DFT results

Cu3SbSe4 [Pmn21] by AM05 => D(E) averaged from about 0.4 eV below to about 0.4 eV above EF 0.378 states/eV per atom
Sn2GeSi11 [P1], Ga substituting for Sn (next to 2 Si and 2 Sn), 1 in 4 by HSE06 => D(E) averaged from about 0.4 eV below to about 0.4 eV above EF 0.028 states/eV per atom